Calculated properties

DFT-r2SCAN predicts that a defect pair of a native C interstitial and a Sc substitutional on Si in 4H-SiC (4H, q = -1, Cs symmetry) has a bond length C-C (at the defect) of 1.352 Å and a net spin moment of 0 μB.